Calculated properties

DFT-LDA predicts that Na2ClBr(11-20) in R-3m (11.9 Å film) has an average nearest-neighbor distance of 2.722 Å, a film thickness (nucleus to nucleus) of 10.21 Å and a shortest interatomic distance of 2.663 Å.

GGA-PBE gives the neutral oxygen interstitial in zinc-blende cadmium(II) selenide in F-43m (32-atom cell) a calculated max. energy gap near EF of 0.344 eV and a calculated HOMO-LUMO gap of 0.344 eV. Measurements on undoped CdSe (zincblende, F-43m) find a band gap of 1.68 eV (300 K, direct).

GGA-PBEsol predicts that Cu2YGe2(100) in I4/mmm (8.0 Å film) has a surface energy γ of 1.60 J/m^2.

PBEsol+D3 predicts that the (11-20) surface of CaAl2Si2 in P-3m1 (4.2 Å film) has an electron affinity χ of 3.69 eV.

GGA-PBE predicts that InAl in P4/mmm has a volume of 22.0 Å^3/atom.

r²SCAN predicts that the (010) surface of VGeSn in Fdd2 (4.5 Å film) (remark: doubtful) has a WF of 4.48 eV.

r²SCAN gives MgZnGe2O6 in R3 a calculated E_gap of 3.66 eV.

GGA-PBEsol predicts that RuWO4(100) in Cmmm (6.8 Å film) has a WF of 5.68 eV.

r²SCAN gives a neutral lead monovacancy in PbCdTi2 in I4/mmm (32-atom cell, from the pure elements) (remark: doubtful: it includes the strain energy of another functional's geometry) a defect formation energy of 1.99 eV.

PET-OMat-S (machine-learned potential) predicts that a silicon-on-nitrogen substitution in CuAu-ordered GaAlN2 in P-4m2 (1 in 16) has an energy of substitution of 6.36 eV.

GGA-PBE gives PdPtGe2 in Pmc2_1 a volume of 16.8 Å^3/atom.

DFT-LDA predicts that GeSb2SeTe3 in R3m has a heat of formation of -0.12 eV per atom.

GGA-PBE predicts that TiWO4(010) in Cmmm (6.9 Å film) has a calculated E_gap of 0.00 eV.

HSE06@PBE predicts that a 2D slab of MoSeTe in Pmma (2 layers) has an E_vac − E_VBM of 4.98 eV.

GGA-PBE predicts that cesium silicofluoride(110) in Fm-3m (6.3 Å film) has an E_vac − E_VBM of 7.49 eV.

GGA-PBEsol gives NaLiAl2O4 in C2/m a G_Hill of 101.3 GPa, a Young's modulus (Voigt–Reuss–Hill average) of 246.1 GPa, a Poisson's ratio from the Hill-averaged bulk and shear moduli of 0.215, a longitudinal acoustic velocity (polycrystalline average) of 8.975 km/s and an aggregate shear-wave velocity VS of 5.408 km/s.

DFT-LDA gives a 2D slab of MoV2O8 in Cm (2 layers) a hole eff. mass (directional harmonic avg.) of 7.779 m_e.

GGA-PBE predicts that Zn2SnGeO6 in R3 has a heat of formation of -1.52 eV per atom.

r²SCAN predicts that Nb2TaN3(010) in Amm2 (4.4 Å film) has a WF of 4.01 eV.

MACE-MPA-0 (machine-learned potential) predicts that GaNiPdAs in Pmn2_1 has a G_Hill of 35.66 GPa, a Young's modulus (Voigt–Reuss–Hill average) of 95.88 GPa, a Poisson's ratio from the Hill-averaged bulk and shear moduli of 0.344, a longitudinal acoustic velocity (polycrystalline average) of 4.228 km/s, an aggregate shear-wave velocity VS of 2.059 km/s and a Debye temperature from elastic constants of 277.5 K.

GGA-PBE gives LuY3O6 in R3 an a of 5.760 Å and a cell parameter along the c axis of 15.09 Å.

GGA-PBEsol predicts that a 2D slab of Sb4SeS5 has an average nearest-neighbor distance of 2.514 Å, an out-of-plane distance between the outermost atoms of 6.537 Å, an a of 3.802 Å, a b of 13.96 Å, an average distance from S to the nearest atom of 2.504 Å and an average distance from Se to the nearest atom of 2.627 Å.

PET-OMat-S (machine-learned potential) predicts that a nickel-on-cobalt substitution in CoRh in P-6m2 (1 in 18) has an energy of substitution of -0.01 eV.

PET-OMat-S+D3(BJ) (machine-learned potential) predicts that PtSnS2Se2 in C2/m has a volume of 22.3 Å^3/atom.

GGA-PBE predicts that an arsenic-on-silicon substitution in Ge7Si in P3m1 (1 in 4) has an a of 4.075 Å, a cell parameter along the c axis of 13.22 Å, an average bond length at the dopant site (4 nearest neighbors) of 2.565 Å and an atomic volume change ΔΩ/Ω0 of 1.210 %.

GGA-PBE gives LaPtIn in P-62m a DOS within ~0.2 eV of EF of 0.722 states/eV per atom.

r²SCAN predicts that Na2CO3 in C2/m has a heat of formation of -1.91 eV per atom. When it is measured, the formation enthalpy is -1131 kJ/mol (298 K).

DFT-LDA gives MoW2(001) in I4/mmm (9.4 Å film) a DOS within ~0.2 eV of EF of 1.026 states/eV per atom.

GGA-PBEsol gives wurtzite cadmium monoxide(11-20) (7.3 Å film) a surface energy γ of 0.85 J/m^2. Experiment gives CdO (Fm-3m) a mean surface energy of 0.5 J/m² (rough surface enthalpy from heat of dissolution of powder, heat of solution calorimetry).

GGA-PBEsol predicts that NbTi2N3(001) in I4/mmm (19.4 Å film) has a DOS within ~0.2 eV of EF of 0.439 states/eV per atom.

PBE+D3(BJ) gives a neutral Se-on-Te antisite (site 6 of 8) in Bi5SbSeTe8 in P1 (30-atom cell) an average displacement of first-nearest-neighbor atoms away from the defect site of -0.049 Å and a maximum displacement of a host atom from its unrelaxed position of 0.059 Å.

PBE+D3(BJ) predicts that zinc tin antimonide in P-4m2 has a calculated E_gap of 0.00 eV. Experiment gives ZnSnSb2 (phase not stated) a band gap of 0.4 eV (298 K).